{"formula": "tetragonal LaRu2Sb2", "sg": "P4/nmm", "case": "neutral vacancy on the Ru sublattice (5-fold site), 30-atom supercell", "xc": "PBEsol", "mean density of states in a window of roughly ±0.4 eV centred on EF [states/eV per atom]": 0.636}
{"formula": "tetragonal Mg4RhCu", "sg": "I422", "xc": "r2SCAN", "formation energy [eV/atom]": -0.29}